{"compound": "MgZr2Ti", "space_group": "P4/mmm, No. 123", "method": "LDA", "density of states within about 0.4 eV of the Fermi energy [states/eV per atom]": 0.925}
{"compound": "PtPd14Bi", "space_group": "Amm2, No. 38", "method": "HSE", "density of states within about 0.4 eV of the Fermi energy [states/eV per atom]": 1.085}
{"compound": "ScCoCuSn", "space_group": "F-43m", "system": "neutral Co-on-Sc antisite, 32-atom cell", "method": "GGA-PBEsol", "density of states within about 0.4 eV of the Fermi energy [states/eV per atom]": 0.702, "degree of spin polarisation around E_F [%]": -7.46, "M_tot per cell [μB]": 1.695, "largest on-site spin moment [μB]": 1.123}
{"compound": "AgCrTeF2", "space_group": "P2/m, No. 10", "system": "point defect Cl_F, site fraction 1/12", "method": "GGA-PBEsol", "density of states within about 0.4 eV of the Fermi energy [states/eV per atom]": 0.264, "degree of spin polarisation around E_F [%]": 56.96, "M_tot per cell [μB]": 20.31, "largest on-site spin moment [μB]": 2.844}